DFT results

1. hydroxylated α-quartz SiO$_{2}$(0001) surface with a geminal silanol density of 9.7 OH/nm², etch step (*O)2Si(OH)2 + HCl(g) → (*O)2SiCl(OH) + H2O(g) (HCl replacing OH), 1.44 nm^2 surface supercell: r2SCAN+rVV10 (remark: the saddle may be that of another motion) silicon-chlorine distance in the transition-state geometry, for the bond that forms 2.15 Å, oxygen-hydrogen distance in the transition-state geometry, for the bond that forms 0.97 Å, r(Cl-H) at the TS, bond broken 2.43 Å, r(Si-O) at the TS, bond broken 2.11 Å, lower bound on the imaginary frequency of the first-order saddle point 55 cm⁻¹
2. chlorine-passivated Si(100)-2×1 surface with one chlorine atom on each dimer atom, etch step (*Ge)(*Si)(*SiCl)SiCl + HCl(g) → (*Si)(*SiCl)SiCl2 + *GeH (HCl breaking the Si-Ge back bond; Ge in place of one of the site's Si neighbours), supercell cross-section 1.18 nm²: r2SCAN+rVV10 Si-Cl distance at the transition state (a bond that the reaction forms) 2.91 Å, Ge-H distance at the transition state (a bond that the reaction forms) 1.76 Å, scissile Cl–H bond length in the transition structure 1.81 Å, scissile Si–Ge bond length in the transition structure 2.78 Å, lower limit on the imaginary-mode frequency ν$_{i}$ at the saddle point 500 cm⁻¹
3. Si$_{0.5}$Ge$_{0.5}$(100)(2×1) with two Cl per dimer (one on each atom), etch step (*Ge)SiCl3 + *Ge-Cl → *Ge-*Ge + SiCl4(g), where the two that stay were already bonded before the step (SiCl4 leaving, with a neighbour's Cl; once the site has reacted with 2 HCl), Si center with bond distances of 2.03, 2.03 and 2.04 Å to Cl and 2.43 Å to Ge before reaction, 2.43 Å bond cleaved, 1.22 nm² simulation cell: r2SCAN+rVV10 (remark: includes the strain of a crowded layer; one random arrangement of the alloy) Si-Cl distance at the transition state (a bond that the reaction forms) 2.33 Å, scissile Ge–Cl bond length in the transition structure 2.34 Å, scissile Si–Ge bond length in the transition structure 3.33 Å